Crystal, Space group, Case, Functional, Remark, E_vac − E_VBM [eV]
P1 S1 Y1 Zn1, R-3m, "2D sheet, 2 layers", HISS, -, 7.1
C2 Cu1 Rb1, P4/mmm, "(110) surface plane, 12.6 Å film", GGA-PBEsol, -, 4.5
K2MnCl4Br2, I4/mmm, "(101) surface, 5.7 Å film", PBEsol+U+SOC, -, 6.4
Cs1 Se3 Sn1, P-1, "(100) surface plane, 11.8 Å film", r²SCAN, -, 5.3
Ba1 In1 O5 Ta1, C2/c, "(010) surface plane, 9.7 Å film", HSE06, -, 6.0
LiZnCl3, Cmc21, "sheet, 1 layer", HSE03, -, 8.6
K2PbSnAs2, P3m1, "(11-20) surface, 10.5 Å film", r²SCAN, -, 3.6
KInTe2, I4/mcm, "(100) surface, 8.6 Å film", GGA-PBEsol, -, 5.5
Sr2Ta2O7, C2/m, "(110) surface, 16.7 Å film", HSE12s+SOC, -, 7.4
ordered Mg0.25Zn0.75S, Cm, "(010) surface plane, 3.8 Å film", HSE06, -, 7.1
Ga1 In2 P2 Sb1, Cm, "(010) surface plane, 4.2 Å film", r²SCAN, -, 5.4
Al1 As1 In1 Sb1, Pmn2_1, "(100) surface plane, 15.1 Å film", r²SCAN, -, 5.1
In1 Sb1 Te3, Pnma, "2D sheet, 1 layer", BEEF-vdW, -, 5.1
Al1 In2 N1 P2, Imm2, "(010) surface plane, 7.9 Å film", LDA, -, 4.6
Li2 O1, P4_2/mnm, "(001) surface plane, 18.4 Å film", HSE06, -, 5.8
O2 Pb1 S2 Sr1 Zn2, P3m1, "2D sheet, 1 layer", rev-vdW-DF2, doubtful, 7.0
ordered Mg0.8Cd0.2Te, R3m, "(11-20) surface plane, 9.1 Å film", SCAN, -, 5.9
Cs1 Nd1 S2, R-3m, "(11-20) surface plane, 6.3 Å film", r²SCAN+SOC, -, 3.7
Au1 Sb1 Sr1 Te3, P2_1/m, "(010) surface plane, 4.4 Å film", HSE06, -, 5.4
B2 C8 Hg1 N8, P-3m1, "2D sheet, 1 layer", r²SCAN+D3(BJ)+SOC, -, 9.9
Ag2 Ca1 S2, P-3m1, "(11-20) surface plane, 10.3 Å film", WC, -, 4.8
Ge4 S2 Se1 Te1, P2_1/m, "(010) surface plane, 5.9 Å film", WC, -, 4.8
F1 Tl1, -, "(010) slab, about 9 Å thick, with In for the outermost Tl", HSE06, -, 5.9
ordered InP0.8As0.2, I-4, "(100) surface plane, 9.3 Å film", HLE16, -, 5.4